Simulation summary

## amorphous InGaZnO4 (cooled at 270 K/ps), O atom (bonded to 3 In and 1 Ga; 3.01 Å from the defect) at an O vacancy holding one H (charge -1; as H on metal; the missing O was bonded to 2 In and 1 Ga; nearest metals Zn at 1.5 Å, In at 1.9 Å, Zn at 2.1 Å, Zn at 2.6 Å and Ga at 3.0 Å)
DFT (r2SCAN) results
remark: not checked against measurements; a learned potential made the glass; metals trap two of the electrons, and in HSE06 such forms are almost never as stable as charge +1; includes a lasting rearrangement of the glass; without the cell's charged background, about 0.2 eV higher per unit of positive charge; with the core hole its sign may differ
initial-state ΔBE(O 1s) vs. the O mean in the defect-free film: 0.63 eV
initial-state O 1s core-level binding energy shift relative to the same atom in the defect-free structure: 0.12 eV